Calculated properties

With r2SCAN+rVV10, we obtain for hexagonal W2MoSe6 [P-6m2] (remark: has imaginary modes) a most negative vibrational frequency of the lattice of -9 cm⁻¹ and a largest phonon frequency in the Brillouin zone of 355 cm⁻¹.
With r2SCAN+U, we obtain for CrVW2O8 [Cmmm] (remark: has imaginary modes) a most negative vibrational frequency of the lattice of -443 cm⁻¹ and a largest phonon frequency in the Brillouin zone of 825 cm⁻¹.
With r2SCAN, we obtain for monoclinic BaNbF6 [C2/m] (remark: has imaginary modes) a most negative vibrational frequency of the lattice of -77 cm⁻¹, a largest phonon frequency in the Brillouin zone of 625 cm⁻¹ and a highest LO phonon frequency at Γ of 625 cm⁻¹.
Calculations on orthorhombic Hf3Cu4Si4 [Immm] with r2SCAN (remark: has imaginary modes) yield a most negative vibrational frequency of the lattice of -31 cm⁻¹ and a largest phonon frequency in the Brillouin zone of 414 cm⁻¹.
Calculations on trigonal W3Se2S4 [P3m1] with r2SCAN+rVV10 (remark: has imaginary modes) yield a most negative vibrational frequency of the lattice of -9 cm⁻¹ and a largest phonon frequency in the Brillouin zone of 435 cm⁻¹.
Calculations on orthorhombic Ca3ZnO4 [Cmmm] with r2SCAN (remark: has imaginary modes) yield a most negative vibrational frequency of the lattice of -41 cm⁻¹, a largest phonon frequency in the Brillouin zone of 577 cm⁻¹ and a highest LO phonon frequency at Γ of 577 cm⁻¹.
With r2SCAN, we obtain for monoclinic ScIn2F5 [C2/c] (remark: has imaginary modes) a most negative vibrational frequency of the lattice of -23 cm⁻¹, a largest phonon frequency in the Brillouin zone of 552 cm⁻¹ and a highest LO phonon frequency at Γ of 552 cm⁻¹.
With r2SCAN, we obtain for trigonal Na2Al2O(BO3)2 [P-31c] (remark: has imaginary modes) a most negative vibrational frequency of the lattice of -71 cm⁻¹, a largest phonon frequency in the Brillouin zone of 1413 cm⁻¹ and a highest LO phonon frequency at Γ of 1413 cm⁻¹.